With TASK, we obtain for LiAuSb2 in C2/m a density of states within about 0.2 eV of the Fermi level of 0.344 states/eV per atom and a mean Fermi velocity of 7.712 10⁵ m/s.
Calculations on AgNaTe in F4̄3m with HSE12s yield a calculated band gap of 1.50 eV.
Calculations on Cs₄Sr₄AsPBi₂ in I4mm with DFT-PBEsol yield a volume of 43.3 Å³ per atom.
Calculations on Nb₃TiZr₄Ge₄ in I4̄2m with DFT-HSE06 yield a formation energy of -0.82 eV per atom.
Calculations on LiClF in I4/mmm with TASK yield a calculated band gap of 2.11 eV.
Calculations on Sn₂Nb₃Hf in Amm2 with DFT-PBEsol yield a lowest optical phonon at the zone centre (negative if imaginary) of 83.04 cm⁻¹.
Calculations on KHCl₂ in I4/mcm with PET-MAD-S 1.6 (machine-learned potential) yield an elastic constant C44 of 7.37 GPa, a Poisson's ratio (Hill average) of 0.264, a longitudinal speed of sound in a polycrystal of 3.944 km/s, a transverse speed of sound in a polycrystal of 2.233 km/s and an elastic Debye temperature of 258.3 K.
With r²SCAN+D3(BJ), we obtain for Nb₄S₃Se₅ in P3m1 (remark: without LO-TO splitting) a highest zone-center phonon of 370 cm⁻¹.
With DFT (LDA), we obtain for Mo₂SrBaO₈ in Pm a volume of 15.0 Å³ per atom.
With optB88-vdW, we obtain for As₂S₃ in Pnma a formation energy of -0.25 eV per atom. As measured, As2S3 (amorphous) has a formation enthalpy of -66.9 kJ/mol (298.15 K).
Calculations on W₃ZrB₄ in Pmm2 with PET-OMAD-S (machine-learned potential) yield a volume of 10.9 Å³ per atom.
Calculations on ZrTiSb in I4/mmm with PBEsol+DMFT yield a largest lasting moment of a d shell in the paramagnet of 0.371 μB, a largest instantaneous moment of a d shell of 1.722 μB and a mass enhancement of the quasiparticles of 1.202.